r2SCAN meta-GGA predicts that a Ca–Cu defect pair (Ca_Hf–Cu_i) in m-HfO2 (charge -1) has a Bader charge on a single O atom at 3.0 Å from the defect centre, the higher of 2 distinct values there of -1.31 e, a net atomic charge from Bader analysis for one O atom 3.1 Å from the center of the defect of -1.31 e, a net atomic charge from Bader analysis for one Hf atom 3.2 Å from the center of the defect of 2.60 e, a mean Bader charge on 2 O atoms at 3.3 Å from the defect centre of -1.35 e, a net atomic charge from Bader analysis for one O atom 3.4 Å from the center of the defect of -1.36 e and a net atomic charge from Bader analysis for one Hf atom 3.6 Å from the center of the defect of 2.60 e.